{"compound": "2×1-reconstructed clean Si(001)", "system": "reaction Si3H8(g) → Si2H5* + SiH3* (dissociative adsorption; the two halves go to facing atoms of two dimer rows) at whichever two nearby dimer atoms give the lowest path (bare Si and bare Si), surface cell area 2.36 nm²", "method": "HSE06-D3(BJ)//r2SCAN+rVV10", "remark": "r2SCAN+rVV10 missed its lab check on barriers; a lower path may exist; a state with two lone dangling bonds may have a lower, spin-polarized form; its electronic state is in doubt", "energy barrier measured from the adsorbed state [eV]": 1.30, "ΔE‡ measured from the infinitely separated reactants [eV]": 0.25, "reverse activation energy [eV]": 2.88, "overall reaction barrier, maximum energy rise from any state to a subsequent state [eV]": 1.30}
{"compound": "As-substituted hexagonal MoSi2(10-11) (one Mo site, 4.6 Å below the Si-terminated surface)", "method": "r2SCAN+rVV10 on rescaled rev-vdW-DF2 geometries", "remark": "the same calculation in rev-vdW-DF2 missed its lab check on pure metals", "substitution energy of As for Mo (As referenced to gas-phase AsH3 minus 3/2 H2, Mo to solid Mo) [eV]": 4.59}